DFT results

We ran r2SCAN+rVV10 on R-3 CaSnO3(0001) on P63mc BeO(0001)B, fit 2 and found that its work per unit area to separate the interface into two free surfaces is 2.03 J m-2, its shortest distance across the interface is 1.59 angstrom and its interface dipole (ID) is -2.30 eV.

When Pnna GeAsSe(001) on Ia-3 Sc2O3(100) is calculated with r2SCAN+rVV10, the work per unit area to separate the interface into two free surfaces is 0.782 J m-2, the shortest distance across the interface is 1.78 angstrom and the interface dipole (ID) is 0.676 eV.

We ran r2SCAN+rVV10 on C2/c Pd5B2(100) on Im-3m W(110) and found that its work per unit area to separate the interface into two free surfaces is 4.43 J m-2, its shortest distance across the interface is 2.24 angstrom and its work function of Pd₅B₂ minus that of W is -0.182 eV.

We ran r2SCAN+rVV10 on Fd-3m Fe3O4(100) on Amm2 BaTiO3(100) (remark: this method failed a lab check: work of separation) and found that its work per unit area to separate the interface into two free surfaces is 2.18 J m-2.

When cubic Si(110) covered by tetragonal BaWO₄(001), lattice match 2 is calculated with r2SCAN+rVV10, the work per unit area to separate the interface into two free surfaces is 0.907 J m-2, the shortest distance across the interface is 1.69 angstrom and the interface dipole (ID) is -2.22 eV.

When cubic LaZn(110) covered by tetragonal WSi₂(001), lattice match 2 is calculated with r2SCAN+rVV10, the work per unit area to separate the interface into two free surfaces is 3.21 J m-2, the shortest distance across the interface is 2.49 angstrom and the work function of WSi₂ minus that of LaZn is 1.47 eV.

When orthorhombic CaSO₄(100) covered by cubic GeTe(111) is calculated with r2SCAN+rVV10, the work per unit area to separate the interface into two free surfaces is 0.216 J m-2, the shortest distance across the interface is 2.85 angstrom and the interface dipole (ID) is 0.0482 eV.

When P42/mnm MgF2(100) on P-4m2 InGaP2(001) [zincblende (100)] is calculated with r2SCAN+rVV10, the work per unit area to separate the interface into two free surfaces is 0.213 J m-2, the shortest distance across the interface is 2.26 angstrom and the interface dipole (ID) is -0.258 eV.

When orthorhombic La₃TaO₇(110) covered by B3 BeTe(111)A, lattice match 3 is calculated with r2SCAN+rVV10, the work per unit area to separate the interface into two free surfaces is 1.63 J m-2, the shortest distance across the interface is 1.50 angstrom and the interface dipole (ID) is 2.41 eV.

We ran r2SCAN+rVV10 on Pm-3m LaAlO3(110) on P-3m1 CaMg2As2(0001) and found that its work per unit area to separate the interface into two free surfaces is 1.08 J m-2, its shortest distance across the interface is 1.95 angstrom and its interface dipole (ID) is -0.118 eV.

When hexagonal TiB₂(101̄1) covered by face-centered cubic Al(100) is calculated with r2SCAN+rVV10, the work per unit area to separate the interface into two free surfaces is 2.89 J m-2, the shortest distance across the interface is 2.13 angstrom and the work function of Al minus that of TiB₂ is -0.282 eV.

We ran r2SCAN+rVV10 on Fm-3m Al(111) on P6/mmm ThNi2(0001), fit 4 and found that its work per unit area to separate the interface into two free surfaces is 4.29 J m-2, its shortest distance across the interface is 2.29 angstrom and its work function of Al minus that of ThNi₂ is -0.745 eV.